{"compound": "1T-HfSe2", "space_group": "P-3m1", "system": "temperature: 300, doping: 20", "method": "r²SCAN", "complexity factor with 10²⁰ electrons per cm³ at 300 K": 6.9, "ratio of the best axis's peak power factor with electrons at 300 K to the worst axis's at that doping": 25.9, "complexity factor with 10²⁰ holes per cm³ at 300 K": 2.8, "ratio of the best axis's peak power factor with holes at 300 K to the worst axis's at that doping": 1.0}